CuIn₄AlO₈ (F4̄3m)
functional: GAM
DOS within ~0.4 eV of E_F: 0.439 states/eV per atom
spin polarization P close to the Fermi level: -25.12 %
maximum atom-resolved spin moment: 0.158 μ_B

CaZn2GaSi (I-4m2), Pb substituting for Ga, 1 in 5
functional: AM05
DOS within ~0.4 eV of E_F: 0.271 states/eV per atom

Pt₅Ni₂Si (Pbam)
functional: r2SCAN+rVV10
DOS within ~0.4 eV of E_F: 0.713 states/eV per atom
spin polarization P close to the Fermi level: -44.69 %
maximum atom-resolved spin moment: 0.989 μ_B

La₃Pd (Cmcm)
functional: DFT (PBEsol)
DOS within ~0.4 eV of E_F: 1.281 states/eV per atom

ordered Zr₀.₅Ti₀.₅Se₂ (P2/m)
functional: SCAN+rVV10
remark: doubtful: the average over energy may be far from the value at the Fermi level itself, and can even change the other way
DOS within ~0.4 eV of E_F: 0.177 states/eV per atom

Sr3CaAg4 (P4/mmm)
functional: SOGGA
DOS within ~0.4 eV of E_F: 0.698 states/eV per atom

fluorite-type PtSn₂, point defect Ta_Pt, 1 in 8
functional: revTPSS
DOS within ~0.4 eV of E_F: 0.443 states/eV per atom

Ag₁₇PdZn₂Al₄ (I4mm)
functional: hybrid DFT (HSE06)
DOS within ~0.4 eV of E_F: 0.263 states/eV per atom

Fe₃Co₂Ni₃ (P3m1), point defect Mn_Fe (site 1 of 3), 8.33% Mn
functional: DFT (PBEsol)
remark: doubtful
DOS within ~0.4 eV of E_F: 1.206 states/eV per atom
spin polarization P close to the Fermi level: -23.09 %
net spin magnetic moment per cell: 40.94 μ_B
maximum atom-resolved spin moment: 2.357 μ_B

RuRhNiAl₃ (P4mm), point defect Pb_Al (next to 6 Al, 4 Ni and 4 Ru), 8.33% Pb
functional: DFT (r2SCAN)
DOS within ~0.4 eV of E_F: 0.303 states/eV per atom

Pd₁₅AuIn₄ (P4/mmm), point defect In_Pd[0] (site 1 of 6), 40-atom cell
functional: DFT (PBEsol)
remark: doubtful
DOS within ~0.4 eV of E_F: 0.724 states/eV per atom

Hf₃WAl₈ (Cm), point defect Hf_Al[0] (site 1 of 4), 36-atom cell
functional: SOGGA
DOS within ~0.4 eV of E_F: 0.505 states/eV per atom